Simulation summary

ZnGa2O4 (R3m), neutral O vacancy, O-rich / r2SCAN / formation enthalpy: 4.9 eV
potassium manganate(VII) (KMnO4) (No. 121), neutral V_{O} defect, O-rich conditions / r2SCAN / formation enthalpy: 2.2 eV
defect chalcopyrite cadmium thiogallate, point defect V$_{Cd}^{0}$, Cd-rich growth conditions / r2SCAN+rVV10 / formation enthalpy: 4.1 eV
TaO(AsO$_{4}$) (Pca2$_{1}$, orthorhombic), point defect V$_{O}^{0}$, O-rich growth conditions / r2SCAN / formation enthalpy: 2.3 eV
Sr3Be4N4Te (P4/nbm), neutral N vacancy, N-rich / r2SCAN / formation enthalpy: 5.1 eV
NaCu$_{3}$TiSe$_{4}$ (P-43m, cubic), point defect V$_{Se}^{0}$, Se-rich growth conditions / r2SCAN / formation enthalpy: 3.6 eV
CrVO$_{5}$ (C2, monoclinic), point defect Vac$_{O}^{0}$, O-rich growth conditions / r2SCAN+U / formation enthalpy: 0.8 eV
CuCr$_{2}$O$_{7}$ (copper dichromate) (Cmcm, orthorhombic), point defect V$_{O}^{0}$, O-rich growth conditions / r2SCAN+U / formation enthalpy: 2.3 eV
K$_{2}$ZnO$_{2}$ (Ibam, orthorhombic), point defect V$_{Zn}^{0}$, Zn-rich growth conditions / r2SCAN / formation enthalpy: 4.3 eV
alpha-sodium manganese dioxide (C2/m, monoclinic), point defect V$_{O}^{0}$, O-rich growth conditions / r2SCAN+U / formation enthalpy: 4.4 eV
Hg$_{2}$CrO$_{5}$ (P-1, triclinic), point defect V$_{O}^{0}$, O-rich growth conditions / r2SCAN / formation enthalpy: 1.0 eV
LiBiO$_{3}$ (lithium bismuthate) (R3c, rhombohedral), point defect V$_{O}^{0}$, O-rich growth conditions / r2SCAN / formation enthalpy: 1.4 eV